a-HfO$_{2}$ with a surface OH coverage of 6.7 per nm², reaction [C5H7O2]* + Hf(MeCp)2Me(OMe) → Me* + [C5H7O2]Hf(MeCp)2(OMe)* (Hf(MeCp)2Me(OMe) = methoxo(methyl)bis(methylcyclopentadienyl)hafnium) at a full inhibitor layer of acetylacetone (enol) (bound by Hacac + OH* → C5H7O2* + H2O; 3.3 per nm²), at a gas pressure of 10 Pa, in a 1.19 nm² simulation cell | transition-state theory on r²SCAN+rVV10 (remark: not checked against measurements; a product has no bond to the surface, and might desorb; an unconfirmed saddle; one patch of a glass that a learned potential made; the product can fall back, so it assumes a further step that takes 1 s; with estimated vibrations) | log10(r$_{net}$ / s⁻¹) per site at 150 °C, competing reactions neglected -21.3 | log10(r$_{net}$ / s⁻¹) per site at 250 °C, competing reactions neglected -18.2 | log10(r$_{net}$ / s⁻¹) per site at 350 °C, competing reactions neglected -17.7
clean W(110), reaction Hf(NMe2)4 → C8H23HfN4* + H* (by C-H scission; Hf(NMe2)4 = tetrakis(dimethylamido)hafnium) at a full inhibitor layer of butanethiol (bound by BuSH → C4H9* + S* + ½ H2; 2.7 per nm²), at a gas pressure of 10 Pa, in a 1.48 nm² simulation cell | transition-state theory on optB88-vdW//r²SCAN+rVV10 (remark: not checked against measurements; assumes that the H is carried off; with estimated vibrations) | log10(r$_{net}$ / s⁻¹) per site at 150 °C, competing reactions neglected 0.1 | log10(r$_{net}$ / s⁻¹) per site at 250 °C, competing reactions neglected -1.2 | log10(r$_{net}$ / s⁻¹) per site at 350 °C, competing reactions neglected -2.1
clean Mo(110), reaction Mo(cht)(CO)3 → Mo(cht)(CO)2* + CO* (Mo(cht)(CO)3 = tricarbonyl(cycloheptatriene)molybdenum) at a full inhibitor layer of pyridine (bound by pyridine → C5H4N* + ½ H2; 4.6 per nm²), at a gas pressure of 10 Pa, in a 1.54 nm² simulation cell | transition-state theory on rev-vdW-DF2//r²SCAN+rVV10 (remark: not checked against measurements; a spectator ligand has slipped on or left its metal; from a constrained structure, not a true saddle; the inhibitors move aside, over an unknown barrier; the top may be a constrained point on the way into the layer; with estimated vibrations) | log10(r$_{net}$ / s⁻¹) per site at 150 °C, competing reactions neglected -35.7 | log10(r$_{net}$ / s⁻¹) per site at 250 °C, competing reactions neglected -29.5 | log10(r$_{net}$ / s⁻¹) per site at 350 °C, competing reactions neglected -25.3
clean Co(0001), reaction MoOF4 → MoOF3* + F*, at a gas pressure of 10 Pa, in a 0.84 nm² simulation cell | transition-state theory on optB88-vdW//r²SCAN+rVV10 (remark: r2SCAN+rVV10 missed its lab check on sticking probabilities; no saddle was found; the adsorbed molecule has a nearly broken bond; the product can fall back, so it assumes a further step that takes 1 s) | log10(r$_{net}$ / s⁻¹) per site at 150 °C, competing reactions neglected 4.2 | log10(r$_{net}$ / s⁻¹) per site at 250 °C, competing reactions neglected 1.9 | log10(r$_{net}$ / s⁻¹) per site at 350 °C, competing reactions neglected -0.5 | log10(r$_{net}$ / s⁻¹) per site at 450 °C, competing reactions neglected -2.2